PBEsol run on FeNiB2 (Amm2), +2.25% shear strain between [001] and [010] finished: net magnetic moment = 0.2 μB/atom
PBEsol run on KNaVF6 (F-43m), +2% biaxial strain in the (001) plane, other dimensions held finished: net magnetic moment = 0.1 μB/atom